Calculated properties

crystal	space group	system	theory	remark	result
Fe₃Ti₂As₂	#160	point defect Y(Ti) (13-fold site), 25% Y	r²SCAN+rVV10	doubtful: the moment doesn't fit the electron count, so bands are partly filled on this k-mesh	total magnetization of the cell 8.544 μ_B; maximum local spin moment 2.637 μ_B
ordered Rb₁.₅K₀.₅CuP	#6	point defect Ba(K), 1 in 6	BEEF-vdW	doubtful	total magnetization of the cell 0.249 μ_B; maximum local spin moment 0.012 μ_B
Nb₂Ca₂O₇	#12	point defect Na(Ca), 1 in 6	r²SCAN+D3(BJ)	-	total magnetization of the cell 1 μ_B; maximum local spin moment 0.136 μ_B
ferroelectric TaLiO₃	-	point defect Ru(Li), 1 in 8	optB88-vdW	doubtful	total magnetization of the cell 0.002 μ_B; maximum local spin moment 0.001 μ_B
MgCdSSe	P3m1	As substituting for S (next to 3 Cd and 1 Mg), 1 in 8	LDA	doubtful: the moment doesn't fit the electron count, so bands are partly filled on this k-mesh	total magnetization of the cell 0.574 μ_B; maximum local spin moment 0.327 μ_B
two-layer pseudowollastonite (CaSiO₃)	#15	point defect Zr(Ca) (site 2 of 2), 1 in 6	r²SCAN+D3(BJ)	-	total magnetization of the cell 2 μ_B; maximum local spin moment 1.058 μ_B
ZnAg₂SiS₄	#7	point defect Cu(Zn), 1 in 4	r²SCAN+D3(BJ)	-	total magnetization of the cell 1 μ_B; maximum local spin moment 0.293 μ_B
BiAgCa₂Se₄	#10	point defect Vac(Ca)[0] (site 2 of 2), 32-atom cell	PBEsol	doubtful: the moment doesn't fit the electron count, so bands are partly filled on this k-mesh	total magnetization of the cell 0.606 μ_B; maximum local spin moment 0.063 μ_B
AlB₂N₃	#6	point defect Vac(N)[0] (site 2 of 6), 48-atom cell	PBEsol	-	total magnetization of the cell 1 μ_B; maximum local spin moment 0.098 μ_B
CdCN₂	#166	vanadium at the Cd position, 6.25% V	HLE16	-	total magnetization of the cell 2.999 μ_B; maximum local spin moment 2.908 μ_B
LiNbO3-type ZnGeO₃	#161	point defect B(Ge), 1 in 8	TM	-	total magnetization of the cell 0.999 μ_B; maximum local spin moment 0.119 μ_B
Ga₇As₂Sb₅	#8	point defect Sb(Ga)[0] (site 6 of 7), 42-atom cell	PBEsol	doubtful	total magnetization of the cell 0.118 μ_B; maximum local spin moment 0.019 μ_B
ordered BiSeCl₀.₅I₀.₅	#156	point defect S(I), 1 in 4	PBEsol+D3(BJ)	-	total magnetization of the cell 0.939 μ_B; maximum local spin moment 0.143 μ_B
ordered K₀.₅Na₀.₅TaO₃	#38	point defect Vac(O)[0] (2-fold site), 40-atom cell	r²SCAN+D3(BJ)-ATM	doubtful: the moment doesn't fit the electron count, so bands are partly filled on this k-mesh	total magnetization of the cell 1.446 μ_B; maximum local spin moment 0.070 μ_B
ordered Mg₀.₃₇₅Cd₀.₃₇₅Zn₀.₂₅O	#38	point defect Vac(Mg)[0] (site 2 of 3), 32-atom cell	PBEsol	doubtful	total magnetization of the cell 0.368 μ_B; maximum local spin moment 0.053 μ_B
InCo₄Mn	#216	point defect Vac(In)[0], 24-atom cell	HSE06	doubtful	total magnetization of the cell 45.07 μ_B
cubic pyrochlore Ta₂Ca₂O₇	-	point defect Ag(Ca), 1 in 8	optB88-vdW	-	total magnetization of the cell 1 μ_B; maximum local spin moment 0.447 μ_B
MgCd2ZnSe4	P-42m	neutral Mg vacancy, 32-atom cell	HSE06	doubtful	total magnetization of the cell 0.250 μ_B; maximum local spin moment 0.034 μ_B
orthorhombic CuGeO3	Pmma	P substituting for Ge, 1 in 6	r²SCAN+rVV10	not the ground state	total magnetization of the cell 5 μ_B; maximum local spin moment 0.668 μ_B
Ca2SnO4	Pbam	Cu substituting for Ca, 1 in 8	PBEsol	-	total magnetization of the cell 1 μ_B; maximum local spin moment 0.585 μ_B
AuK₃Se₂	#167	point defect Se(Au)[0], 24-atom cell	LDA	-	total magnetization of the cell 1 μ_B; maximum local spin moment 0.328 μ_B
BaLiP	#187	point defect Vac(Li)[0], 54-atom cell	DD-PBE0	doubtful	total magnetization of the cell 1 μ_B
wolframite-type MoMgO₄	-	point defect P(Mg), 1 in 4	PBEsol	doubtful: the cell isn't fully relaxed	total magnetization of the cell 0.873 μ_B; maximum local spin moment 0.714 μ_B
Na2FeSe2	Ibam	Ga substituting for Fe, 1 in 6	MN15-L	not the ground state	total magnetization of the cell 19 μ_B; maximum local spin moment 3.485 μ_B
Mg2BiPO6	Cmcm	Ge substituting for Bi, 1 in 4	r²SCAN+D3(BJ)	-	total magnetization of the cell 1 μ_B; maximum local spin moment 0.196 μ_B
Sr4IrO6	R-3c	Pb substituting for Ir, 1 in 4	BEEF-vdW	-	total magnetization of the cell 3 μ_B; maximum local spin moment 0.723 μ_B
NiLiSO₄F	#2	point defect Pb(Li), 1 in 4	r2SCAN	doubtful	total magnetization of the cell 0.345 μ_B; maximum local spin moment 1.636 μ_B
Cd₂MgSSe₂	#44	point defect Bi(Se), 1 in 10	r2SCAN	-	total magnetization of the cell 1 μ_B; maximum local spin moment 0.291 μ_B
ordered Hg₀.₅Zn₀.₅C₂N₂S₂	#1	point defect P(S), 1 in 8	r²SCAN+D3(BJ)-ATM	doubtful: the cell isn't fully relaxed	total magnetization of the cell 1 μ_B; maximum local spin moment 0.226 μ_B
CuBO₂	#122	point defect Pb(B), 1 in 10	r²SCAN+rVV10	-	total magnetization of the cell 1 μ_B; maximum local spin moment 0.285 μ_B
ZrFe2Si	Fm-3m	neutral Fe-on-Si antisite, 32-atom cell	PBEsol	doubtful: the moment doesn't fit the electron count, so bands are partly filled on this k-mesh	total magnetization of the cell 4.893 μ_B; maximum local spin moment 2.962 μ_B
SnMn₂MgO₆	#146	point defect S(O) (site 1 of 2), 1 in 24	revPBE0	-	total magnetization of the cell 32 μ_B; maximum local spin moment 4.563 μ_B